Zr₃Pd₄Si₂ (space group P6̄2m) by SevenNet-l3i5 (machine-learned potential) (remark: doubtful: it relaxed to a cell whose proportions differ from the given one's by over 8%) → formation energy per atom -0.85 eV per atom
SnPb2Si (space group P3m1) by DFT-LDA → formation energy per atom 0.34 eV per atom
Ca₁₂Bi₂PSb₃O₃ (space group Fmm2) by DFT (PBEsol) → formation energy per atom -1.65 eV per atom
GeSc₂SeS₃ (space group Imm2) by DFT (PBE) → formation energy per atom -1.28 eV per atom
ScInN₂ (space group P4/mmm) by DFT (PBE) (remark: doubtful: it includes the strain energy of another functional's geometry) → formation energy per atom -0.72 eV per atom
CdMgSSe (space group R3m) by SevenNet-l3i5+D3(BJ) (machine-learned potential) → formation energy per atom -0.96 eV per atom
In₂Ga₂AsP₃ (space group Pm) by DFT (PBE) → formation energy per atom -0.29 eV per atom
SnCSi4 (space group Cm) by PET-OMat-S (machine-learned potential) → formation energy per atom 0.42 eV per atom
TiSi6C7 (space group R3m) by DFT (PBEsol) → formation energy per atom -0.21 eV per atom
In₂GaAl₃P₆ (space group P31m) by SevenNet-0 (machine-learned potential) → formation energy per atom -0.46 eV per atom
CaHgP (space group P-62m) by DFT (PBEsol) → formation energy per atom -0.61 eV per atom
NbW₃SeS₃Te₄ (space group Pm) by optB88-vdW → formation energy per atom -0.52 eV per atom
FeCoNi (space group P3m1) by PET-OMat-S (machine-learned potential) → formation energy per atom 0.02 eV per atom
α-TiO (space group C2/m) by DFT (PBEsol) → formation energy per atom -2.67 eV per atom; vs measured: formation enthalpy = -542.66 kJ/mol (alpha)
In2Al3As5 (space group C2) by DFT (PBEsol) → formation energy per atom -0.34 eV per atom
marcasite FeTe2 (space group Pnnm) by MACE-MPA-0 (machine-learned potential) → formation energy per atom -0.21 eV per atom; vs measured: formation enthalpy = -17.2 kcal/mol (298 K)
TaNbP₂ (space group C2) by DFT (PBE) → formation energy per atom -0.99 eV per atom
Bi₃SbTeSe₅, 2D sheet by DFT (PBEsol) → formation energy per atom -0.28 eV per atom
GeS2 (space group Ibam) by PBE+D3(BJ) → formation energy per atom -0.38 eV per atom; vs measured: GeS2 (phase not stated): formation enthalpy = -125.4 kJ/mol, or -0.4332 eV/atom (298 K)
Mo₂Se₂STe, 2D sheet by DFT (PBEsol) → formation energy per atom -0.64 eV per atom
Hf₃S₂Se₂Te₂ (space group C2) by vdW-DF-cx (remark: doubtful: it includes the strain energy of another functional's geometry) → formation energy per atom -1.27 eV per atom
NbSi₃C₄ (space group P3m1) by MACE-MPA-0 (machine-learned potential) → formation energy per atom -0.11 eV per atom
BaNCSI (space group P21/m) by optB88-vdW → formation energy per atom -1.14 eV per atom
In5GaTe2Se4, sheet by DFT (PBE) (remark: doubtful: it includes the strain energy of another functional's geometry) → formation energy per atom -0.45 eV per atom